First-principles data

compound  symmetry  theory  ΔHf [eV/atom]
BaSrIn4O8  P1, triclinic  MACE-MPA-0 (machine-learned potential)  -2.0
V4Nb2MoWTe16  Amm2, orthorhombic  rVV10  -0.2